DFT results

We ran HSE06 hybrid DFT on ZnIr4Ca2Si3 (space group P-4m2) and found that its ΔEf is -0.88 eV atom⁻¹. We ran DFT (PBEsol) on SnIn2MgAs4 (space group Aem2) and found that its ΔEf is -0.22 eV atom⁻¹. When Y3Si7 (space group Cmmm) is calculated with PET-MAD-S 1.6 (machine-learned potential), the ΔEf is -0.35 eV atom⁻¹. When Y3InN2 (space group P63/mmc) is calculated with PET-MAD-S 1.6 (machine-learned potential), the ΔEf is -1.52 eV atom⁻¹. We ran r2SCAN meta-GGA on Ga4Pt2Mg3 (space group C2/m) and found that its ΔEf is -0.60 eV atom⁻¹. We ran PET-OMAD-S (machine-learned potential) on AuCsBr2 (space group P4/nmm) and found that its ΔEf is -0.92 eV atom⁻¹. When SnMg2S2Te (space group I4/mmm) is calculated with rMS-RPBEl, the ΔEf is -0.77 eV atom⁻¹. We ran DFT (PBEsol) on In3AlN2Sb2 (space group Cm) and found that its ΔEf is 0.02 eV atom⁻¹. When ZnGaRu4Sc2 (space group P4/mmm) is calculated with vdW-DF2, the ΔEf is -0.32 eV atom⁻¹. We ran DFT-LDA on PtGe4S3Te2 (space group I4mm) (remark: doubtful: it includes the strain energy of another functional's geometry) and found that its ΔEf is -0.08 eV atom⁻¹. We ran rev-vdW-DF2 on Sn2Ti2S5Se3 (space group P3m1) and found that its ΔEf is -0.87 eV atom⁻¹. We ran r2SCAN+rVV10 on PtVS4 (space group P-3m1) and found that its ΔEf is -0.77 eV atom⁻¹. When Sn4Cu3Co (space group P4/mmm) is calculated with r2SCAN meta-GGA, the ΔEf is 0.34 eV atom⁻¹. When Pd2Co5 (space group C2/m) is calculated with DFT (PBEsol), the ΔEf is 0.07 eV atom⁻¹. We ran r2SCAN meta-GGA on Ag2CaSrF8 (space group I422) and found that its ΔEf is -2.77 eV atom⁻¹. We ran HSE06 hybrid DFT on Bi2NiRuTi2 (space group I-42d) and found that its ΔEf is -0.44 eV atom⁻¹. When Al3Ga3ScN7 (space group Cm) is calculated with mBEEF (remark: doubtful: it includes the strain energy of another functional's geometry), the ΔEf is -1.16 eV atom⁻¹. When AlMg2O4 (space group I4/mmm) is calculated with MACE-MPA-0 (machine-learned potential), the ΔEf is -2.41 eV atom⁻¹. We ran rSCAN on CuSr2O2ClBr (space group I4mm) (remark: doubtful: it includes the strain energy of another functional's geometry) and found that its ΔEf is -2.31 eV atom⁻¹. We ran r2SCAN meta-GGA on Ga2In5P5As2 (space group Imm2) and found that its ΔEf is -0.38 eV atom⁻¹. When GaK6BAs4 (space group C2) is calculated with PET-MAD-S 1.6+D3(BJ) (machine-learned potential), the ΔEf is -0.53 eV atom⁻¹. We ran DFT (PBEsol) on Ga3Co4Ru (space group P4/mmm) and found that its ΔEf is -0.19 eV atom⁻¹. When In2Ga2As3Sb (space group P3m1) is calculated with rSCAN, the ΔEf is -0.34 eV atom⁻¹. We ran AM05 on In12AuPtSr2 (space group I4/mmm) and found that its ΔEf is -0.31 eV atom⁻¹. When Mo2N (space group P42/mnm) is calculated with RPA@r2SCAN, the ΔEf is -0.19 eV atom⁻¹. In the lab, Mo2N (phase not stated) shows a formation enthalpy of -0.282 eV/atom (298.15 K, combustion calorimetry). When Ga5Ir2Ba (space group Immm) is calculated with DFT (PBEsol), the ΔEf is -0.50 eV atom⁻¹. When ordered In0.5Al0.5Ag3 (space group P4/mmm) is calculated with DFT (PBEsol), the ΔEf is -0.07 eV atom⁻¹. When InCuAu2 (space group I4/mmm) is calculated with HSE06 hybrid DFT, the ΔEf is -0.15 eV atom⁻¹. When BiSnSc4Te2 (space group P2/m) is calculated with MACE-MPA-0 (machine-learned potential), the ΔEf is -0.91 eV atom⁻¹. When RhCa2O4 (space group I4/mmm) is calculated with HSE06 hybrid DFT (remark: doubtful: it includes the strain energy of another functional's geometry), the ΔEf is -2.03 eV atom⁻¹. When In6P4SbAs (space group C222) is calculated with HSE06 hybrid DFT, the ΔEf is -0.30 eV atom⁻¹. We ran DFT (PBEsol) on TiTa2Nb4 (space group C2/m) and found that its ΔEf is 0.01 eV atom⁻¹.